Simulation summary

monoclinic Cu2HgAl2S5 (Cm), Cm chemical order, 53% hetero-pairs / revPBE0 (remark: doubtful: it includes the strain energy of another functional's geometry) / E − E(Cm order, 68% unlike pairs) 66.19 meV atom⁻¹